Computed values

At the PBEsol+SOC level, a neutral In-on-Sc antisite defect (In_Sc) in InCoIrSc in F-43m, #216 (32-atom cell) shows a density of states within about 0.4 eV of the Fermi energy of 0.505 states/eV per atom. According to DFT (PBEsol), a neutral Mo-on-Ta antisite defect (Mo_Ta) (next to 10 Co, 3 Ni and 3 Ta) in NiCo8MoTa2 in P3m1, #156 (36-atom cell) has a density of states within about 0.4 eV of the Fermi energy of 1.351 states/eV per atom, a spin polarization ratio near the Fermi energy of -15.95 %, a total spin magnetic moment of the cell of 11.68 Bohr magnetons and a highest spin magnetic moment among all atomic sites of 1.011 Bohr magnetons. According to DFT (r2SCAN), In at the Ca position (In_Ca) in MoCa6O8 in I4/mmm, #139 (1 in 12) has a density of states within about 0.4 eV of the Fermi energy of 0.210 states/eV per atom, a spin polarization ratio near the Fermi energy of 77.62 %, a total spin magnetic moment of the cell of 4.51 Bohr magnetons and a highest spin magnetic moment among all atomic sites of 1.853 Bohr magnetons. At the hybrid DFT (HSE06) level, a neutral Cu vacancy in AgCu2 in Fd-3m (24-atom cell) shows a density of states within about 0.4 eV of the Fermi energy of 0.229 states/eV per atom. According to hybrid DFT (HSE06), Pd4Ti in I4/m, #87 has a density of states within about 0.4 eV of the Fermi energy of 0.632 states/eV per atom. According to r²SCAN+D3(BJ), a neutral Au vacancy (2-fold site) in AuTeH in P-1 (36-atom cell) has a density of states within about 0.4 eV of the Fermi energy of 0.130 states/eV per atom. At the HSE06+D3(BJ) level, Se substituting for S in AuAg2S2 in I4/mmm (1 in 10) shows a density of states within about 0.4 eV of the Fermi energy of 0.181 states/eV per atom. According to DFT (PBEsol), a neutral vacant Ga site (Va_Ga) (site 3 of 3) in Ga4Zn3Sr2Si in P-4m2, #115 (30-atom cell) has a density of states within about 0.4 eV of the Fermi energy of 0.333 states/eV per atom. At the DFT (PBEsol) level, a neutral Au vacancy in Nb7Au in P4/mmm (32-atom cell) shows a density of states within about 0.4 eV of the Fermi energy of 0.966 states/eV per atom. At the SCAN level, a neutral C vacancy in Nb2WCN2 in P-6m2 (24-atom cell) shows a density of states within about 0.4 eV of the Fermi energy of 0.357 states/eV per atom. According to r²SCAN+SOC, In2Pt9W in P4/mmm, #123 has a density of states within about 0.4 eV of the Fermi energy of 0.481 states/eV per atom. At the DFT (r2SCAN) level, Fe3Ce4B6 in R-3m, #166 (remark: doubtful) shows a density of states within about 0.4 eV of the Fermi energy of 0.946 states/eV per atom, a spin polarization ratio near the Fermi energy of -19.91 % and a highest spin magnetic moment among all atomic sites of 3.014 Bohr magnetons. At the vdW-DF2 level, Sb at the Si position (Sb_Si) in Rh5Sc2B2Si in P4/mbm, #127 (1 in 4) shows a density of states within about 0.4 eV of the Fermi energy of 0.283 states/eV per atom. At the DFT (PBEsol) level, Co at the Ni position (Co_Ni) (6-fold site) in InNiLa in P31m, #157 (1 in 9) shows a density of states within about 0.4 eV of the Fermi energy of 0.770 states/eV per atom. At the DFT (PBEsol) level, a neutral C vacancy in Al2C in P63/mmc (54-atom cell) shows a density of states within about 0.4 eV of the Fermi energy of 0.160 states/eV per atom. At the SOGGA level, W11V5 in P4/mmm, #123 shows a density of states within about 0.4 eV of the Fermi energy of 0.515 states/eV per atom. At the AM05 level, W3Mo3Si2 in R32, #155 shows a density of states within about 0.4 eV of the Fermi energy of 0.451 states/eV per atom and a Mo3Si–W3Si mixing energy (Pm-3n endmembers as reference) of -3.809 meV/atom. At the DFT (LDA) level, Ti at the Hf position (Ti_Hf) in MnHf4 in I4/m, #87 (1 in 20) shows a density of states within about 0.4 eV of the Fermi energy of 1.052 states/eV per atom. According to DFT (PBEsol), a neutral Ni-on-vanadium antisite defect (Ni_V) in NiV in P4/nmm, #129 (32-atom cell) has a density of states within about 0.4 eV of the Fermi energy of 1.021 states/eV per atom, a spin polarization ratio near the Fermi energy of -0.10 %, a total spin magnetic moment of the cell of 0.205 Bohr magnetons and a highest spin magnetic moment among all atomic sites of 0.066 Bohr magnetons. At the AM05 level, Ag at the Au position (Ag_Au) in GaAu2Ba5 in Fmmm, #69 (1 in 8) shows a density of states within about 0.4 eV of the Fermi energy of 1.038 states/eV per atom. According to MS0, a neutral vacant Sr site (Va_Sr) (site 4 of 4) in In3Sr7O2 in P2/m, #10 (24-atom cell) has a density of states within about 0.4 eV of the Fermi energy of 0.492 states/eV per atom. According to DFT (PBEsol), Bi5Cu2O12 in C2/m, #12 has a density of states within about 0.4 eV of the Fermi energy of 0.540 states/eV per atom, a spin polarization ratio near the Fermi energy of 3.13 % and a highest spin magnetic moment among all atomic sites of 0.275 Bohr magnetons. According to HLE17, Si at the C position (Si_C) (next to 3 Nb and 3 Ta) in Nb2Ta3Hf2C7 in R-3m, #166 (14.3% Si) has a density of states within about 0.4 eV of the Fermi energy of 0.453 states/eV per atom. According to PBEsol+SOC, Pt5Cr3 in Cmmm, #65 has a density of states within about 0.4 eV of the Fermi energy of 1.149 states/eV per atom, a highest spin magnetic moment among all atomic sites of 2.811 Bohr magnetons and a magnitude of the largest atomic orbital magnetic moment of 0.122 Bohr magnetons.